Calculated properties

r²SCAN run on Ni7Zn (space group Fm-3m) (remark: without LO-TO splitting) finished: highest-frequency Γ mode without LO–TO splitting = 307 cm^-1
GGA-PBEsol run on Zr2AuAg (space group Pmmm) (remark: without LO-TO splitting) finished: highest-frequency Γ mode without LO–TO splitting = 199 cm^-1